Task: estimate the DFT-PBE result for GeHf$_{5}$N$_{8}$ (I$\bar{4}$, no. 82) ((001)-plane biaxial strain: +1%).
Answer: computed band-gap energy 1.86 eV